DFT results

PBEsol on rescaled r²SCAN geometries run on BaSnO3 (Pm-3m), cleavage on the (100) plane, cubic perovskite structure, cut between atomic planes 2.07 Å apart, with Ba and O outermost on one side and Sn and O on the other (remark: not checked against measurements) finished: maximum traction under rigid separation (estimated at the r2SCAN peak-traction opening) = 18.0 GPa
r²SCAN+rVV10 on r²SCAN geometries run on MgAl2O4 (Fd-3m), cleavage on the (111) plane, spinel structure, cut between atomic planes 0.58 Å apart, with Mg outermost on one side and Al on the other (remark: not checked against measurements) finished: maximum traction under rigid separation (estimated at the r2SCAN peak-traction opening) = 50.2 GPa